## a-InGaZnO (In:Ga:Zn = 10:1:1), O atom (bonded to 2 In and 1 Ga at 2.02 to 2.18 Å), non-defective cell, melt-quench realization 6
r2SCAN results
remark: such values missed their lab check; a learned potential made the glass
¹⁷O C_Q: 4.69 MHz
asymmetry parameter of the nuclear quadrupole interaction: 0.14

## a-InGaZnO (In:Ga:Zn = 3:2:1), O atom (bonded to 2 In and 1 Ga; 2.32 Å from the defect) at interstitial H (charge +1; as a hydroxyl; nearest metals In at 2.3 Å, In at 2.5 Å, In at 2.6 Å, Zn at 2.7 Å and In at 2.8 Å)
r2SCAN results
remark: such values missed their lab check; a learned potential made the glass
¹⁷O C_Q: 5.54 MHz
asymmetry parameter of the nuclear quadrupole interaction: 0.17

## amorphous gallium zinc oxide with an atomic Ga:Zn ratio of 1:1, O atom (bonded to 3 Ga and 1 Zn at 1.85 to 2.18 Å), non-defective cell, melt-quench realization 5
HSE06 on r2SCAN geometries results
remark: such values missed their lab check; a learned potential made the glass
¹⁷O C_Q: 3.28 MHz

## amorphous Ga2O3, O atom (bonded to 3 Ga; 3.77 Å from the defect) at an O vacancy holding one H (charge +1; as H on metal; the missing O was bonded to 3 Ga; nearest metals Ga at 1.9 Å, Ga at 1.9 Å, Ga at 2.2 Å, Ga at 3.2 Å and Ga at 3.4 Å)
LAK on r2SCAN geometries results
remark: such values missed their lab check; a learned potential made the glass
¹⁷O C_Q: 6.26 MHz

## amorphous In-Ga-Zn oxide (In:Ga:Zn = 5:1:3), O atom (neighbours In at 2.06 Å (which has 4 O), In at 2.21 Å (6 O), In at 2.24 Å (5 O), In at 2.25 Å (6 O); 2.52 Å from the defect) at an O vacancy (charge +2; the missing O was bonded to 3 In and 1 Zn; nearest metals Zn at 2.2 Å, In at 2.4 Å, In at 2.5 Å, In at 2.6 Å and In at 3.0 Å)
r2SCAN results
remark: such values missed their lab check; a learned potential made the glass
¹⁷O C_Q: -1.87 MHz
asymmetry parameter of the nuclear quadrupole interaction: 0.65

## amorphous indium gallium oxide with an atomic In:Ga ratio of 2:1, O atom (bonded to 2 In and 1 Ga; 2.83 Å from the defect) at an O vacancy holding one H (charge -1; as H on metal; the missing O was bonded to 2 In and 2 Ga; nearest metals In at 1.6 Å, In at 2.0 Å, Ga at 2.2 Å, Ga at 3.0 Å and Ga at 3.3 Å)
r2SCAN results
remark: such values missed their lab check; a learned potential made the glass; it may ionize in a larger cell; metals trap two of the electrons, and in HSE06 such forms are almost never as stable as charge +1; includes a lasting rearrangement of the glass
¹⁷O C_Q: 4.56 MHz
asymmetry parameter of the nuclear quadrupole interaction: 0.18

## a-InGaZnO (In:Ga:Zn = 1:1:4), O atom (bonded to 1 In, 1 Ga and 2 Zn; 3.67 Å from the defect) at an O vacancy holding one H (charge +1; as H on metal; the missing O was bonded to 1 Ga and 2 Zn; nearest metals Ga at 1.8 Å, Zn at 2.1 Å, Zn at 2.8 Å, Zn at 3.2 Å and Zn at 3.3 Å)
HSE06 on r2SCAN geometries results
remark: such values missed their lab check; a learned potential made the glass
¹⁷O C_Q: 3.07 MHz

## amorphous In-Ga oxide (In:Ga = 1:1), O atom (bonded to 2 In and 1 Ga at 1.86 to 2.27 Å), defect-free, quenched sample 5
r2SCAN results
remark: such values missed their lab check; a learned potential made the glass
¹⁷O C_Q: 5.07 MHz
asymmetry parameter of the nuclear quadrupole interaction: 0.87